Computed values

## tetragonal Ti2Ni2Ir2ZnAl (P-4m2), (100) surface, outermost layer TiNiIrZn, subsurface TiNiIrAl
r2SCAN meta-GGA results
work function Φ: 4.39 eV